Simulation summary

formula & case & functional & remark & energy relative to the wurtzite film [meV per formula unit] \\
\hline
layered hexagonal (held flat) AlN with Gd on 16.7% of the cation sites & clamped to the wurtzite phase's (0001) plane at -1% biaxial strain, one quasi-random Al40Gd8N48 cell & DFT (LDA) & not checked against measurements & 468.1 \\
layered hexagonal (held flat) GaN with Sc on 50% of the cation sites & clamped to the wurtzite phase's (0001) plane at +2% biaxial strain, one quasi-random Ga24Sc24N48 cell & r2SCAN+rVV10 & not checked against measurements & 90.1 \\